Computed values

With r²SCAN, we obtain for RuPSe (P21/c) a bulk modulus of 165 GPa.
With optB88-vdW, we obtain for LaPtGaN (P4/nmm) a density of states within about 0.2 eV of the Fermi level of 0.316 states/eV per atom.
Calculations on Pt5Cu (P-62m) with r²SCAN yield a resistivity times mean free path, ρλ (along c) of 6.505 10⁻¹⁶ Ω m².
Calculations on CsTlK2I4 (P2/m) with r²SCAN+rVV10 yield a mean electron mass of 0.56 m_e.
With PBEsol, we obtain for Rb3Bi3Te2SSe3 (Cm) (remark: doubtful) a hole mass (harmonic mean over directions) of 0.697 m_e.
With PBEsol, we obtain for ZnGePAs (Cc) a bulk modulus of 76 GPa.
With BEEF-vdW, we obtain for MgO (Fm-3m) (+3.6% biaxial strain in the (110) plane, other dimensions held) an energy relative to the unstrained cell of 26.91 meV/atom and a mean in-plane stress, positive in tension of 11.85 GPa.
Calculations on Co5Pd (P-3m1) (at 5 GPa) with PBEsol yield a lowest optical phonon at the zone centre (negative if imaginary) of 75.01 cm⁻¹.
Calculations on Au2HgGeTe4 (I-42m) with LDA yield a density of states within about 0.2 eV of the Fermi level of 0.166 states/eV per atom.
With PBEsol+DMFT, we obtain for PdSb2 (Pnnm) a largest lasting moment of a d shell in the paramagnet of 0.012 μB, a largest instantaneous moment of a d shell of 0.774 μB and a mass enhancement of the quasiparticles of 1.009.
Calculations on AgCuCo2O4 (P-6m2) with PET-OMat-S (machine-learned potential) yield an elastic constant C44 of 21.23 GPa, a Poisson's ratio (Hill average) of 0.344, a longitudinal speed of sound in a polycrystal of 5.785 km/s, a transverse speed of sound in a polycrystal of 2.824 km/s and an elastic Debye temperature of 430.1 K.
Calculations on Al2PSb (R3m) with SOGGA11-X yield a theoretical band gap of 2.73 eV.
With CAM-B3LYP+SOC, we obtain for BeLiAgGeS4 (I-4) a theoretical smallest direct gap of 5.330 eV, a shear modulus (Hill average) of 30.77 GPa, a Young's modulus (Hill average) of 79.07 GPa, an elastic constant C11 of 89.47 GPa, an elastic constant C12 of 56.09 GPa and an elastic constant C13 of 41.51 GPa.
Calculations on BaRhAl6 (P4/mmm) with SOGGA yield a lowest optical phonon at the zone centre (negative if imaginary) of 97.20 cm⁻¹.
With HISS, we obtain for chalcopyrite AgFeSe2 (I-42d) a net moment of 0.00 μB/atom.
With PBEsol, we obtain for In4AlPAs4 (Imm2) (remark: without LO-TO splitting) a top optical phonon of 345 cm-1.